First-principles data

At the DFT (r2SCAN) level, Zr substituting for Al at the Σ5 (310)[001] symmetric tilt grain boundary in CsCl-type NiAl (one solute atom per 0.78 nm²) (remark: not checked against measurements; the host has moments that may be an artifact) shows a Rice-Wang strengthening energy per solute atom (positive = strengthening, negative = embrittling), solute in its most stable site on either fracture surface of -0.03 eV, an areal change in separation energy caused by the solute, for the most favorable site on either fracture surface of -0.01 J m⁻² and a solute segregation energy to the free surface of NiAl, substitutional bulk reference, most favourable site on either fracture surface (negative favours segregation) of -1.02 eV.